Simulation summary

ωB97M-V//r2SCAN+rVV10 run on alpha-AlF3 (01-12) slab with one surplus AlF3 formula unit on the surface, reaction Al(dmae)2* + F* → AlF(dmae)2(g) (dmae = 2-dimethylaminoethoxide) at the added Al atom (originally bonded to 5 F), 1.92 nm² supercell (remark: not checked against measurements) finished: desorption energy (E_des) of the etch product = 4.04 eV